Computed values

compound, symmetry, method, result
tetragonal SnAuRuTi, I-4m2, DFT (PBEsol), ρ0λ averaged over transport directions 12.73 10⁻¹⁶ Ω m²; ρ0λ within the basal plane 11.08 10⁻¹⁶ Ω m²; ρ0λ along c 18.11 10⁻¹⁶ Ω m²; polycrystalline Poisson's ratio ν (Hill average) 0.386; longitudinal wave speed cL in a polycrystal 4.496 km/s; transverse acoustic velocity vT in polycrystalline form 1.935 km/s
tetragonal PtRu₂W, P4/mmm, DFT (PBEsol), ρ0λ averaged over transport directions 10.76 10⁻¹⁶ Ω m²; ρ0λ within the basal plane 10.09 10⁻¹⁶ Ω m²; ρ0λ along c 12.41 10⁻¹⁶ Ω m²; polycrystalline Poisson's ratio ν (Hill average) 0.244; longitudinal wave speed cL in a polycrystal 6.040 km/s; transverse acoustic velocity vT in polycrystalline form 3.517 km/s
rhombohedral Hf₂BTe, R-3m, DFT (PBEsol), ρ0λ averaged over transport directions 15.41 10⁻¹⁶ Ω m²; ρ0λ within the basal plane 10.88 10⁻¹⁶ Ω m²; ρ0λ along c 92.74 10⁻¹⁶ Ω m²; polycrystalline Poisson's ratio ν (Hill average) 0.228; longitudinal wave speed cL in a polycrystal 4.664 km/s; transverse acoustic velocity vT in polycrystalline form 2.767 km/s
hexagonal NiTiP, P-6m2, DFT (PBEsol), ρ0λ averaged over transport directions 9.957 10⁻¹⁶ Ω m²; ρ0λ within the basal plane 12.14 10⁻¹⁶ Ω m²; ρ0λ along c 7.323 10⁻¹⁶ Ω m²; polycrystalline Poisson's ratio ν (Hill average) 0.291; longitudinal wave speed cL in a polycrystal 7.154 km/s; transverse acoustic velocity vT in polycrystalline form 3.884 km/s
tetragonal CuAuZr, I4mm, r2SCAN meta-GGA, ρ0λ averaged over transport directions 33.40 10⁻¹⁶ Ω m²; ρ0λ within the basal plane 26.67 10⁻¹⁶ Ω m²; ρ0λ along c 67.43 10⁻¹⁶ Ω m²; polycrystalline Poisson's ratio ν (Hill average) 0.387
V2InN, R-3m, DFT (PBEsol), ρ0λ averaged over transport directions 8.095 10⁻¹⁶ Ω m²; ρ0λ within the basal plane 8.105 10⁻¹⁶ Ω m²; ρ0λ along c 8.075 10⁻¹⁶ Ω m²; polycrystalline Poisson's ratio ν (Hill average) 0.322; longitudinal wave speed cL in a polycrystal 5.919 km/s; transverse acoustic velocity vT in polycrystalline form 3.032 km/s
BaZnNiGa, R3m, DFT (PBEsol), ρ0λ averaged over transport directions 15.98 10⁻¹⁶ Ω m²; ρ0λ within the basal plane 12.40 10⁻¹⁶ Ω m²; ρ0λ along c 37.72 10⁻¹⁶ Ω m²; polycrystalline Poisson's ratio ν (Hill average) 0.369
Cd3Sn, Pm-3m, DFT (PBEsol), ρ0λ averaged over transport directions 7.693 10⁻¹⁶ Ω m²; polycrystalline Poisson's ratio ν (Hill average) 0.433; longitudinal wave speed cL in a polycrystal 2.813 km/s; transverse acoustic velocity vT in polycrystalline form 0.965 km/s; ΘD (elastic) 115.4 K